Task: estimate the rev-vdW-DF2 result for solid La(C11H21Si2)3 (C11H21Si2 has SMILES C[Si](C)(C)c1cc[c-]([Si](C)(C)C)c1) (hypothetical molecular crystal isostructural with its yttrium counterpart, space group P21/c, 4 formula units per primitive cell).
Answer: mean La-C bond length 2.843 Å, shortest C···H contact between neighbouring molecules 2.69 Å, intermolecular d_min(H···H) 2.24 Å and intermolecular d_min(C···C) 3.47 Å